DFT results

Compound	Symmetry	Case	Method	Result
MgTi2C	R-3m	-	DFT (PBEsol)	product of resistivity and electron mean free path along the c direction 29.29 10⁻¹⁶ Ω m²
Sr2Zn	I4/mcm	-	r2SCAN meta-GGA	product of resistivity and electron mean free path along the c direction 20.76 10⁻¹⁶ Ω m²
YSi2Ge2	P-3m1	-	DFT (PBEsol)	product of resistivity and electron mean free path along the c direction 15.27 10⁻¹⁶ Ω m²
YTa2Ru3	P4/mmm	-	r2SCAN meta-GGA	product of resistivity and electron mean free path along the c direction 9.863 10⁻¹⁶ Ω m²
TiCuAl3	P3m1	-	r2SCAN meta-GGA	product of resistivity and electron mean free path along the c direction 6.909 10⁻¹⁶ Ω m²
Sr3InO	Pm-3m	(001) biaxial strain, ε = -1%	r2SCAN meta-GGA	product of resistivity and electron mean free path along the c direction 26.70 10⁻¹⁶ Ω m²; total energy per atom referenced to zero strain 0.518 meV atom⁻¹; mean in-plane stress σ∥ (positive = tensile) -0.381 GPa
Ti4RhPd	P4/mmm	-	r2SCAN meta-GGA	product of resistivity and electron mean free path along the c direction 23.96 10⁻¹⁶ Ω m²
CaRu2GeAs	I4mm	-	r2SCAN meta-GGA	product of resistivity and electron mean free path along the c direction 12.20 10⁻¹⁶ Ω m²